Crystal  Space group  System  Functional  Remark  Formation energy [eV per atom]  experiment
Ni2SeTe  R3m, no. 160  -  MACE-MPA-0 (machine-learned potential)  doubtful: it includes the strain energy of another functional's geometry  -0.2  -
Sn2TiZrS8  P3m1, no. 156  -  PET-OMat-S+D3(BJ) (machine-learned potential)  -  -1.0  -
WTaO4  Cmmm, no. 65  -  LDA  doubtful: it includes the strain energy of another functional's geometry  -2.6  -
HfGe2Si3N8  Pm, no. 6  -  PET-OMat-S (machine-learned potential)  -  -0.8  -
SnO2  P3_221, no. 154  -  TPSS  doubtful: it includes the strain energy of another functional's geometry  -1.4  SnO2 (P42/mnm): formation enthalpy = -138.1 kcal/mol (291 K)
Sn4Ge3  C2/m, no. 12  -  GGA-PBE  -  0.2  -
NbTaAsP  Imm2, no. 44  -  PET-OMat-S (machine-learned potential)  -  -0.8  -
FePtNi  P3m1  -  PET-OMat-S (machine-learned potential)  -  -0.1  -
Mo3SnW4S16  P-6m2, no. 187  -  PET-MAD-S 1.6 (machine-learned potential)  doubtful: it includes the strain energy of another functional's geometry  -0.8  -
TiZrCl8  P2, no. 3  -  PBE+D3(BJ)  -  -1.8  -
IrSe2  C2/m  -  r²SCAN  -  -0.4  -
WMoZr2O10  Cm, no. 8  -  r²SCAN  -  -2.7  -
SnGeO4  I4_1md, no. 109  -  MACE-MPA-0+D3(BJ) (machine-learned potential)  -  -1.9  -
ZrHfSe4  C2/m, no. 12  ultrathin sheet, 1-layer slab  LDA  doubtful: it includes the strain energy of another functional's geometry  -1.3  -
PbSn3SeS3  P4/mmm, no. 123  -  PET-MAD-S 1.6 (machine-learned potential)  -  -0.5  -
Sr2K5Sb3  I4/mmm, no. 139  -  PET-MAD-S 1.6 (machine-learned potential)  -  -0.8  -
TiHfSrBaO6  Pmmm, no. 47  -  SevenNet-0+D3(BJ) (machine-learned potential)  -  -3.4  -
SnGeTe3Se  -  ultrathin sheet  MACE-MPA-0 (machine-learned potential)  -  -0.1  -
Ti2CN  R-3m, no. 166  -  GGA-PBE  doubtful: it includes the strain energy of another functional's geometry  -1.4  -
Sn8TeS3Se4  -  ultrathin sheet  PET-OMAD-S (machine-learned potential)  -  -0.3  -
AlGa2As2Sb  P3m1, no. 156  -  GGA-PBE  -  -0.3  -
In8TeSSe6  Cm, no. 8  -  PBE+D3(BJ)  -  -0.5  -
Hg2Zn3S5  R3m  -  PET-OMat-S (machine-learned potential)  -  -0.5  -
CdMg2ZnSe4  P-42m  -  WC  -  -0.9  -
SnGeS2  Pmc2_1, no. 26  ultrathin sheet, 1-layer slab  LDA  doubtful: it includes the strain energy of another functional's geometry  -0.3  -
CrPI  R3m, no. 160  ultrathin sheet, 1-layer slab  MACE-MPA-0 (machine-learned potential)  doubtful: it includes the strain energy of another functional's geometry  0.0  -
K3NaSe2O6  P-3  -  GGA-PBEsol  doubtful  -1.5  -
Ti2Zr2HfN5  C2/m, no. 12  -  revPBE  doubtful: it includes the strain energy of another functional's geometry  -1.7  -
SnIn2Au2Sb  Amm2, no. 38  -  r²SCAN  -  -0.1  -
GeSc2TiO6  R3, no. 146  -  RPBE  doubtful: it includes the strain energy of another functional's geometry  -2.6  -
Ga2Al7P3As6  Cm, no. 8  -  PET-MAD-S 1.6 (machine-learned potential)  -  -0.6  -
CdZn4Se5  I-4m2  -  GGA-PBE  -  -0.7  -